DFT results

Q: What does BEEF-vdW + harmonic transition-state theory on rescaled rev-vdW-DF2 geometries and vibrations give for outward migration of C at the Si-terminated (111) face of C54-phase TiSi2 (axes a < b < c, 1.5 C atoms/nm², from its most stable site up to 2.15 Å deep to that on the surface) (remark: not checked against measurements; the clean surface is partly reconstructed; a host atom moved far off its site)?
A: The log₁₀(k/s⁻¹) at 200 °C is 6.5, the log₁₀(k/s⁻¹) at 300 °C is 7.7 and the log₁₀(k/s⁻¹) at 400 °C is 8.5.